Calculated properties

[TPSSh] O12 Sc6 W1 (No. 148): calculated lowest direct band-gap energy E_dir = 4.404 eV
[hybrid DFT (HSE06)] ordered In0.75Al0.25Sb0.625As0.375 (No. 8): calculated lowest direct band-gap energy E_dir = 0.525 eV, harmonic average of the effective mass of holes over crystal directions = 0.097 m₀
[hybrid DFT (HSE06)] Ag1 In2 P1 S2 (No. 119): calculated lowest direct band-gap energy E_dir = 1.211 eV
[DFT (LDA)] Al1 Cu1 Se4 Sn1 (No. 82): calculated lowest direct band-gap energy E_dir = 0.407 eV